* cubic magnesia (MgO) (Fm-3m, cubic), F replacing O (F_O), q = +1, defect density 1×10²⁰ cm⁻³, without phonon-carrier scattering: PBEsol (partly with r2SCAN force constants) + T-matrix and Boltzmann transport (remark: the same calculation in r2SCAN missed its lab check on dopants that give free carriers; the defect's scattering is probably a little low) mean phonon-defect scattering rate (2 THz) 0.35 ns⁻¹, mean phonon-defect scattering rate (3 THz) 1.7 ns⁻¹, mean phonon-defect scattering rate (4 THz) 4.3 ns⁻¹, mean phonon-defect scattering rate (6 THz) 16 ns⁻¹, mean phonon-defect scattering rate (8 THz) 64 ns⁻¹, mean phonon-defect scattering rate (12 THz) 99 ns⁻¹
* rhombohedral IGZO (ZnInGaO4) (R3m, rhombohedral), P replacing O (P_O), ordered crystal model, O site in a 3 Ga/1 Zn coordination shell, defect charge q = -1, N_def = 1×10^20 cm^-3, phonon-electron scattering omitted: r2SCAN + T-matrix and Boltzmann transport (remark: this method missed its lab check on dopants that give free carriers; the defect's scattering is probably a little low; the real, disordered material conducts heat much less well) mean phonon-defect scattering rate (0.5 THz) 0.093 ns⁻¹, mean phonon-defect scattering rate (1 THz) 2.3 ns⁻¹, mean phonon-defect scattering rate (1.5 THz) 30 ns⁻¹, mean phonon-defect scattering rate (2 THz) 200 ns⁻¹, mean phonon-defect scattering rate (3 THz) 84 ns⁻¹, mean phonon-defect scattering rate (4 THz) 79 ns⁻¹
* zinc-blende carborundum, Be replacing Si (Be_Si), q = -2, defect density 1×10²⁰ cm⁻³, without phonon-carrier scattering: HSE06 (partly with r2SCAN force constants) + T-matrix and Boltzmann transport (remark: the same calculation in r2SCAN missed its lab check on dopants that give free carriers; the defect's scattering is probably a little low; the change in the bonds probably reaches beyond the atoms calculated) mean phonon-defect scattering rate (2 THz) 0.048 ns⁻¹, mean phonon-defect scattering rate (3 THz) 0.22 ns⁻¹, mean phonon-defect scattering rate (4 THz) 0.66 ns⁻¹, mean phonon-defect scattering rate (6 THz) 3.3 ns⁻¹, mean phonon-defect scattering rate (8 THz) 19 ns⁻¹, mean phonon-defect scattering rate (12 THz) 83 ns⁻¹
* α-gallia, O vacancy, with 1 × 10²⁰ cm⁻³ of charge-neutral defects: HSE06 (partly with r2SCAN force constants) + T-matrix and Boltzmann transport (remark: the same calculation in r2SCAN missed its lab check; the change in the bonds probably reaches beyond the atoms calculated; a lower structure may have been missed; this charge state may not be the stable one) mean phonon-defect scattering rate (1.5 THz) 85 ns⁻¹, mean phonon-defect scattering rate (2 THz) 6.5 ns⁻¹, mean phonon-defect scattering rate (3 THz) 33 ns⁻¹, mean phonon-defect scattering rate (4 THz) 61 ns⁻¹, mean phonon-defect scattering rate (6 THz) 79 ns⁻¹, mean phonon-defect scattering rate (8 THz) 96 ns⁻¹
* zinc-blende InAs (F-43m), F on As's site, neutral, F relaxed off the site, like an interstitial beside a vacancy, 1e20 defects/cm³: PBEsol (partly with r2SCAN force constants) + T-matrix and Boltzmann transport (remark: the same calculation in r2SCAN missed its lab check; the host's gap nearly or wholly closes in this functional; rough, as an atom is too loosely held to be harmonic) mean phonon-defect scattering rate (0.5 THz) 1.2 ns⁻¹, mean phonon-defect scattering rate (1 THz) 69 ns⁻¹, mean phonon-defect scattering rate (1.5 THz) 63 ns⁻¹, mean phonon-defect scattering rate (2 THz) 63 ns⁻¹
* wurtzite aluminium nitride, Cl in an interstitial position (Cl_i), q = +1, defect density 1×10²⁰ cm⁻³, without phonon-carrier scattering: r2SCAN + T-matrix and Boltzmann transport (remark: this method missed its lab check on dopants that give free carriers; the defect's scattering is probably a little low) mean phonon-defect scattering rate (2 THz) 1.1 ns⁻¹, mean phonon-defect scattering rate (3 THz) 8.9 ns⁻¹, mean phonon-defect scattering rate (4 THz) 100 ns⁻¹, mean phonon-defect scattering rate (6 THz) 150 ns⁻¹, mean phonon-defect scattering rate (8 THz) 140 ns⁻¹, mean phonon-defect scattering rate (12 THz) 150 ns⁻¹
* alpha-aluminium oxide, Mn replacing Al (Mn_Al), defect density 1e20 cm-3, +1 charge state, 3 unpaired spins, electron-phonon scattering not included: r2SCAN + T-matrix and Boltzmann transport (remark: this method missed its lab check on dopants that give free carriers; the defect's scattering is probably a little low; leaves out scattering by the defect's spin or reorientation) mean phonon-defect scattering rate (2 THz) 0.14 ns⁻¹, mean phonon-defect scattering rate (3 THz) 0.85 ns⁻¹, mean phonon-defect scattering rate (4 THz) 3.2 ns⁻¹, mean phonon-defect scattering rate (6 THz) 31 ns⁻¹, mean phonon-defect scattering rate (8 THz) 63 ns⁻¹, mean phonon-defect scattering rate (12 THz) 69 ns⁻¹
* B3 aluminium antimonide, P replacing Sb (P_Sb), with 1 × 10²⁰ cm⁻³ of charge-neutral defects: HSE06 (partly with r2SCAN force constants) + T-matrix and Boltzmann transport (remark: the same calculation in r2SCAN missed its lab check) mean phonon-defect scattering rate (0.5 THz) 0.038 ns⁻¹, mean phonon-defect scattering rate (1 THz) 0.66 ns⁻¹, mean phonon-defect scattering rate (1.5 THz) 4.6 ns⁻¹, mean phonon-defect scattering rate (2 THz) 22 ns⁻¹, mean phonon-defect scattering rate (3 THz) 81 ns⁻¹
* BN (F-43m), Si on B's site, charge +1, no free-carrier scattering, 1e20 defects/cm³: PBEsol (partly with r2SCAN force constants) + T-matrix and Boltzmann transport (remark: the same calculation in r2SCAN missed its lab check on dopants that give free carriers; the defect's scattering is probably a little low) mean phonon-defect scattering rate (3 THz) 0.066 ns⁻¹, mean phonon-defect scattering rate (4 THz) 0.23 ns⁻¹, mean phonon-defect scattering rate (6 THz) 1.5 ns⁻¹, mean phonon-defect scattering rate (8 THz) 8.0 ns⁻¹, mean phonon-defect scattering rate (12 THz) 160 ns⁻¹, mean phonon-defect scattering rate (16 THz) 90 ns⁻¹
* diamond-cubic germanium (Fd-3m, cubic), Rh substitutional (Rh_Ge), q = -1, defect density 1×10²⁰ cm⁻³, without phonon-carrier scattering: r2SCAN + T-matrix and Boltzmann transport (remark: this method missed its lab check on dopants that give free carriers; rough, as its electronic state depends on the k-points) mean phonon-defect scattering rate (0.5 THz) 1.2 ns⁻¹, mean phonon-defect scattering rate (1 THz) 300 ns⁻¹, mean phonon-defect scattering rate (1.5 THz) 53 ns⁻¹, mean phonon-defect scattering rate (2 THz) 55 ns⁻¹, mean phonon-defect scattering rate (3 THz) 65 ns⁻¹, mean phonon-defect scattering rate (4 THz) 17 ns⁻¹
* wurtzite ZnO (P63mc), B on Zn's site, charge +1, no free-carrier scattering, 1e20 defects/cm³: HSE06 (partly with r2SCAN force constants) + T-matrix and Boltzmann transport (remark: the same calculation in r2SCAN missed its lab check on dopants that give free carriers; the defect's scattering is probably a little low) mean phonon-defect scattering rate (1.5 THz) 2.0 ns⁻¹, mean phonon-defect scattering rate (2 THz) 5.4 ns⁻¹, mean phonon-defect scattering rate (3 THz) 43 ns⁻¹, mean phonon-defect scattering rate (4 THz) 67 ns⁻¹
* cubic diamond (carbon), B in an interstitial position (B_i), charge 0, 1 unpaired e⁻, defect conc. 1E20/cm³: PBEsol (partly with r2SCAN force constants) + T-matrix and Boltzmann transport (remark: the same calculation in r2SCAN missed its lab check; leaves out scattering by the defect's spin or reorientation; from a small supercell, whose images affect the defect strongly) mean phonon-defect scattering rate (4 THz) 0.89 ns⁻¹, mean phonon-defect scattering rate (6 THz) 7.8 ns⁻¹, mean phonon-defect scattering rate (8 THz) 120 ns⁻¹, mean phonon-defect scattering rate (12 THz) 120 ns⁻¹, mean phonon-defect scattering rate (16 THz) 160 ns⁻¹, mean phonon-defect scattering rate (24 THz) 110 ns⁻¹
* alpha-beryllia, In replacing Be (In_Be), q = -1, defect density 1×10²⁰ cm⁻³, without phonon-carrier scattering: PBEsol (partly with r2SCAN force constants) + T-matrix and Boltzmann transport (remark: the same calculation in r2SCAN missed its lab check on dopants that give free carriers; the defect's scattering is probably a little low; from a small supercell, whose images affect the defect strongly) mean phonon-defect scattering rate (3 THz) 500 ns⁻¹, mean phonon-defect scattering rate (4 THz) 330 ns⁻¹, mean phonon-defect scattering rate (6 THz) 82 ns⁻¹, mean phonon-defect scattering rate (8 THz) 150 ns⁻¹, mean phonon-defect scattering rate (12 THz) 200 ns⁻¹, mean phonon-defect scattering rate (16 THz) 220 ns⁻¹
* wurtzite gallium(III) nitride (P63mc, hexagonal), B in an interstitial position (B_i), q = +3, defect density 1×10²⁰ cm⁻³, without phonon-carrier scattering: PBEsol (partly with r2SCAN force constants) + T-matrix and Boltzmann transport (remark: the same calculation in r2SCAN missed its lab check on dopants that give free carriers; the defect's scattering is probably a little low; from a small supercell, whose images affect the defect strongly; rough, as an atom is too loosely held to be harmonic; the force constants are rough) mean phonon-defect scattering rate (1 THz) 11 ns⁻¹, mean phonon-defect scattering rate (1.5 THz) 110 ns⁻¹, mean phonon-defect scattering rate (2 THz) 190 ns⁻¹, mean phonon-defect scattering rate (3 THz) 87 ns⁻¹, mean phonon-defect scattering rate (4 THz) 100 ns⁻¹, mean phonon-defect scattering rate (6 THz) 120 ns⁻¹
* beta-trisilicon tetranitride (P63/m, hexagonal), Ca replacing Si (Ca_Si), q = -2, defect density 1×10²⁰ cm⁻³, without phonon-carrier scattering: r2SCAN + T-matrix and Boltzmann transport (remark: this method missed its lab check on dopants that give free carriers; the defect's scattering is probably a little low; this method makes the pure crystal's conductivity far too high) mean phonon-defect scattering rate (2 THz) 12 ns⁻¹, mean phonon-defect scattering rate (3 THz) 300 ns⁻¹, mean phonon-defect scattering rate (4 THz) 200 ns⁻¹, mean phonon-defect scattering rate (6 THz) 260 ns⁻¹, mean phonon-defect scattering rate (8 THz) 210 ns⁻¹, mean phonon-defect scattering rate (12 THz) 170 ns⁻¹
* zinc-blende Ge0.5Si0.5 (F-43m, cubic), Cr replacing Si (Cr_Si), chemically ordered model, uncharged defects at 1E20/cm³, 2 unpaired e⁻ per defect: HSE06 (partly with r2SCAN force constants) + T-matrix and Boltzmann transport (remark: the same calculation in r2SCAN missed its lab check; leaves out scattering by the defect's spin or reorientation; from a small supercell, whose images affect the defect strongly; the real, disordered material conducts heat much less well) mean phonon-defect scattering rate (0.5 THz) 0.034 ns⁻¹, mean phonon-defect scattering rate (1 THz) 0.63 ns⁻¹, mean phonon-defect scattering rate (1.5 THz) 5.3 ns⁻¹, mean phonon-defect scattering rate (2 THz) 180 ns⁻¹, mean phonon-defect scattering rate (3 THz) 97 ns⁻¹, mean phonon-defect scattering rate (4 THz) 76 ns⁻¹